First-principles data

Ga-site Rh in InGaZnO₄ (indium gallium zinc oxide) (P2/m, monoclinic) (Ga and Zn ordered in rows, charge +1, spin 1/2, about Cs symmetry, nucleus: In with 6 O at 2.16 to 2.23 Å, 4.98 Å from the atom with the most spin, mean of 2 alike) was studied in HSE06, where its NQCC of ¹¹⁵In equals 189 MHz, its EFG asymmetry parameter η equals 0.47 and its Voronoi spin population of the atom equals 0.000 electrons.
An interstitial F atom in bixbyite indium sesquioxide (charge 0, spin 1/2, about C1 symmetry, nucleus: In with 6 O at 2.12 to 2.27 Å, 2.27 Å from the atom with the most spin) was studied in PBEsol on HSE06 geometries, where its NQCC of ¹¹⁵In equals 127 MHz and its Voronoi spin population of the atom equals -0.003 electrons.